TiNbNi (Fmmm, orthorhombic) was studied in DFT (r2SCAN), where its ⟨V_Bader⟩(Ti) equals 11.2 Å³, its ⟨V_Bader⟩(Nb) equals 18.1 Å³ and its ⟨V_Bader⟩(Ni) equals 15.8 Å³.